First-principles data

β-gallium sesquioxide, complex of substitutional hafnium on the gallium site and substitutional magnesium on the gallium site, q = 0, 6-fold coordinated Ga site, host Ga–O bond lengths 1.94–2.07 Å
functional: r2SCAN
remark: such values missed their lab check, which had only other elements
Ga 2p binding energy shift relative to defect-free bulk in the initial-state approximation (single atom 2.8 Å from the defect centre): 0.01 eV
Ga 2p binding energy shift relative to defect-free bulk in the initial-state approximation (single atom 4.0 Å from the defect centre): -0.15 eV
Ga 2p binding energy shift relative to defect-free bulk in the initial-state approximation (single atom 4.2 Å from the defect centre): -0.20 eV
Ga 2p binding energy shift relative to defect-free bulk in the initial-state approximation (single atom 4.5 Å from the defect centre): -0.26 eV
Ga 2p binding energy shift relative to defect-free bulk in the initial-state approximation (single atom 4.7 Å from the defect centre): 0.18 eV